First-principles data

PBEsol + non-self-consistent spin-orbit coupling gives a free-standing 0.68 nm thick (111) film of Pt (Fm-3m) (3 atomic layers, with 7.5 H atoms/nm² adsorbed in an ordered layer on the top face) an electronic density of states D(EF) per atom of the conducting material of 1.55 states/(eV atom).
PBE0-D3(BJ)/SMD//B3LYP-D4 predicts that hydrolysis of the Hf–O bond in the HfO2 cluster model Hf(OH)F2-OHf(OH)3 by H2O in aqueous solution (3 further explicit waters, in pure water, hydrolysis) (remark: this method missed its lab check; the metal has fewer neighbors than in many solids, so may react far more easily than its film; the metal may hold too few waters; ωB97M-V's barriers on metals are below measured ones; forms with a further bridge, which can be much lower, were left out) has a maximum Gibbs energy rise from the reactants or any minimum to a later transition state at 25 °C of 55.0 kJ mol⁻¹ and a per-bond log10 TST rate (rate in s⁻¹) in water alone at T = 25 °C of 3.2.